Crystal  Space group  System  Theory  Remark  Result
(110) face of silicon capped with chlorine atoms  -  reaction GeCl2(g) + Cl* → GeCl3* (insertion in a surface bond) at a surface Si atom, in-plane supercell area 1.25 nm²  transition-state theory on HSE06-D3(BJ)//r²SCAN+rVV10 with a ωB97M-V cluster correction  not checked against measurements; includes the strain of a crowded layer  log₁₀ of the first-order rate constant for reaction from the adsorbed state, in s⁻¹, at 800 °C 1.1; log₁₀ of the first-order rate constant for reaction from the adsorbed state, in s⁻¹, at 1000 °C 2.8
quartz (SiO2)  P3221, no. 154  Al_Si center, charge 0, spin 1/2, about C1 symmetry, nucleus: Si with 4 O at 1.60 to 1.62 Å, 3.56 Å from the atom with the most spin  r²SCAN on HSE06 geometries  HSE06, which gave the structure, may spread the hole too far  N↑ − N↓ in the atom's Voronoi cell -0.001 electrons
GaN  -  Fe_Ga–N_i center, charge -1, Cs symmetry, atom: the defect's N, with 1 N, 2 Ga and 1 Fe as neighbours  DFT (r2SCAN)  -  largest principal self-force constant with all other atoms frozen 42.3 eV/Å²; on-site force constant along the intermediate principal axis (all other atoms fixed) 15.4 eV/Å²; on-site force constant along the softest direction (all other atoms fixed) 11.5 eV/Å²
bare (111)-oriented rhodium surface  -  F atom (in F5Mo; bonded to Mo, and to Rh of the surface; F-Mo 2.04 Å, F-surface Rh 2.23 Å; one of 2 alike) of the adsorbed product of the step MoF6 → MoF5* + F*, θ = 1.01 nm⁻²  PBEsol ΔSCF on r²SCAN+rVV10 geometries  not checked against measurements; the product may have lower forms  F 1s XPS chemical shift referenced to F bonded to Mo in the free MoF6 molecule after addition of the adsorbate-free surface's work function -4.53 eV
HF* dissociation to F* and H* on the Al-terminated Al3Ti(110) surface  -  -  rev-vdW-DF2  this method missed its lab check  forward activation barrier from the adsorbed reactant 0.15 eV; apparent activation energy relative to the gas-phase reactant -0.11 eV
free-standing Hf0.5Zr0.5O2 slab (parent phase: monoclinic P21/c, orientation: (001), cation layers: 6)  -  layered Hf/Zr ordering, 2 adsorbed NH3 per face, 27 Å² surface cell  one-shot HSE06 on r²SCAN+rVV10 orbitals and geometries  not checked against measurements; sensitive to the arrangement of H; the k-mesh can miss a band edge  ionization potential (IP) at the face with the higher vacuum level 5.10 eV; ionization energy (IE) on the side with the lower vacuum energy 4.92 eV
amorphous In-Ga-Zn-O (In:Ga:Zn = 10:1:1)  -  O atom (bonded to 4 In; 3.06 Å from the defect) at an O vacancy (charge +2; the missing O was bonded to 3 In and 1 Zn; nearest metals In at 2.5 Å, In at 2.5 Å, In at 2.6 Å, Zn at 2.7 Å and In at 3.3 Å)  LAK on r²SCAN geometries  such values missed their lab check; a learned potential made the glass  ¹⁷O NMR quadrupolar coupling parameter C_Q -2.15 MHz
intermediate of the gas-phase oxidative addition Ru(dmbd)(CO)2 + HCl → RuH(dmbd)Cl(CO)2  -  singlet, with both the old and the new bonds; dmbd: 2,3-dimethylbutadiene  PBE0-D3(BJ)//ωB97X-D3(BJ)  not checked against measurements  enthalpy minus the summed enthalpies of the isolated reactants, all at 298 K -35.8 kJ/mol